Simulation summary

## Pd<sub>3</sub>BiSe in Imma
r2SCAN results
mean Pd Bader volume: 18.1 Å³
mean Bi Bader volume: 24.1 Å³
mean Se Bader volume: 19.7 Å³